First-principles data

## Nb4W2CoPt [R-3m]
DFT (PBEsol) results
remark: without LO-TO splitting
highest optical phonon frequency at Γ: 216 1/cm

## AlAuSc₂ [P4/mmm, tetragonal]
PET-MAD-S 1.6 (machine-learned potential) results
remark: without LO-TO splitting
highest optical phonon frequency at Γ: 271 1/cm

## Cu₂Ga₁₀MoW₃ [P4/mmm, tetragonal]
PET-OMat-S (machine-learned potential) results
remark: without LO-TO splitting
highest optical phonon frequency at Γ: 253 1/cm

## AlNb₁₅ [Pm3̄m, cubic]
MACE-MPA-0 (machine-learned potential) results
remark: without LO-TO splitting
highest optical phonon frequency at Γ: 249 1/cm

## C₈H₂₈F₆N₂O₄V₂ [P1̄, triclinic], 1 GPa
PET-OMat-S+D3(BJ) (machine-learned potential) results
remark: without LO-TO splitting
highest optical phonon frequency at Γ: 3163 1/cm

## CuNi₂PtRu₄ [P4mm, tetragonal]
hybrid DFT (HSE06) results
remark: without LO-TO splitting
highest optical phonon frequency at Γ: 261 1/cm

## CoLiSiZr [F4̄3m, cubic]
HSEsol results
remark: without LO-TO splitting
highest optical phonon frequency at Γ: 496 1/cm

## V5CuOs4 [P4/mmm]
PET-OMat-S (machine-learned potential) results
remark: without LO-TO splitting
highest optical phonon frequency at Γ: 280 1/cm

## TaRh2B4 [Immm]
DFT (PBEsol) results
remark: without LO-TO splitting
highest optical phonon frequency at Γ: 757 1/cm

## Ag₃Al₃Co₂ [P4/mmm, tetragonal]
PET-OMat-S (machine-learned potential) results
remark: without LO-TO splitting
highest optical phonon frequency at Γ: 305 1/cm

## Al₅Co₂Cu₄In₃ [C2, monoclinic]
PET-OMat-S (machine-learned potential) results
remark: without LO-TO splitting
highest optical phonon frequency at Γ: 370 1/cm

## Hf₃N₈Si₃ [R3, rhombohedral]
PET-OMat-S (machine-learned potential) results
remark: without LO-TO splitting
highest optical phonon frequency at Γ: 900 1/cm

## PbMg7S6Se2 [P3m1]
DFT (PBEsol) results
remark: without LO-TO splitting
highest optical phonon frequency at Γ: 390 1/cm

## NaCl-type zinc polonide
hybrid DFT (HSE06) results
remark: without LO-TO splitting
highest optical phonon frequency at Γ: 54 1/cm

## Au₆InLa₂ [Fm3̄m, cubic]
PET-MAD-S 1.6 (machine-learned potential) results
remark: without LO-TO splitting
highest optical phonon frequency at Γ: 177 1/cm

## AlCoPt [P6₃/mmc, hexagonal]
DFT (PBEsol) results
remark: without LO-TO splitting
highest optical phonon frequency at Γ: 366 1/cm

## CdCl₆In₂Sr [R3, rhombohedral]
DFT (r2SCAN) results
remark: without LO-TO splitting
highest optical phonon frequency at Γ: 263 1/cm

## W3Co2Al3 [P-62m]
EAM (force field) results
remark: without LO-TO splitting
highest optical phonon frequency at Γ: 261 1/cm

## Fe₂Pd₇Pt₃ [C2/m, monoclinic]
SevenNet-l3i5 (machine-learned potential) results
remark: without LO-TO splitting
highest optical phonon frequency at Γ: 229 1/cm

## Co₃Ir₄ [I4/mmm, tetragonal]
MACE-MPA-0 (machine-learned potential) results
remark: without LO-TO splitting
highest optical phonon frequency at Γ: 227 1/cm

## Sn2GeSiP4 [I-4]
SevenNet-l3i5 (machine-learned potential) results
remark: doubtful: it relaxed to a cell whose proportions differ from the given one's by over 8%; without LO-TO splitting
highest optical phonon frequency at Γ: 439 1/cm

## Bi₂MgO₆ [P3̄1m, trigonal]
DFT (PBEsol) results
remark: without LO-TO splitting
highest optical phonon frequency at Γ: 550 1/cm

## AlAsNiSe [R3m, rhombohedral]
DFT (PBEsol) results
remark: without LO-TO splitting
highest optical phonon frequency at Γ: 356 1/cm

## Co₂Pt₅Ru₃Si₅ [R3m, rhombohedral]
PET-OMat-S (machine-learned potential) results
remark: without LO-TO splitting
highest optical phonon frequency at Γ: 342 1/cm